tetragonal CuHfPdTi (No. 99) by r2SCAN -> avg. Bader vol. (Hf) 18.3 Å3, avg. Bader vol. (Ti) 11.8 Å3, avg. Bader vol. (Pd) 19.4 Å3, avg. Bader vol. (Cu) 14.9 Å3